Computed values

At the r2SCAN level, SiTe<sub>2</sub> (3 1 0) in Ibam shows a γ<sub>surf</sub> of 0.1 J/m^2.